Computed values

Compound, Symmetry, System, Theory, Remark, Isotropic part of the ²⁵Mg hyperfine tensor [MHz], ²⁵Mg axial hyperfine parameter b (A∥ = a + 2b) [MHz]
MgO, Fm-3m, "vacancy of O next to a vacancy of O, charge +1, spin 1/2, about D2h symmetry, nucleus: Mg with 5 O at 2.03 to 2.10 Å, with the most spin, mean of 4 alike", r2SCAN on HSE06 geometries, the isotropic part lacks core polarization, -11.1, -1.36
α-quartz SiO2, P3221, "Mg on Si's site next to N on O's site, charge -1, spin 1, about C1 symmetry, nucleus: Mg with 3 O at 1.84 to 1.86 Å and 1 N at 2.12 Å, part of the defect, 2.12 Å from the atom with the most spin", PBEsol on HSE06 geometries, the isotropic part lacks core polarization, 1.66, -0.35
4H-SiC, P63mc, "Mg on Si's site, 4H polytype, charge -1, spin 1/2, on the quasi-cubic site of Si, about Cs symmetry, nucleus: Mg with 4 C at 2.06 to 2.18 Å, part of the defect, 2.18 Å from the atom with the most spin", DD-PBE0 on HSE06 geometries, the isotropic part lacks core polarization, 6.17, -2.79